crystal, case, functional, remark, ⁶⁷Zn quadrupole coupling constant (C_Q) [MHz]
a-InGaZnO4 (cooling rate 270 K/ps), "Zn atom (bonded to 4 O; 1.96 Å from the defect) at an O vacancy with one H 2.1 Å away (charge -1; as H on metal; the missing O was bonded to 1 Ga and 3 Zn; the metals nearest to the vacant site are Ga at 1.7 Å, Zn at 1.8 Å, Zn at 2.0 Å, Zn at 2.6 Å and Zn at 2.7 Å)", HSE06 on r²SCAN geometries, "such values missed their lab check; a learned potential made the glass; it may ionize in a larger cell; metals trap two of the electrons, and in HSE06 such forms are almost never as stable as charge +1; includes a lasting rearrangement of the glass", 29.2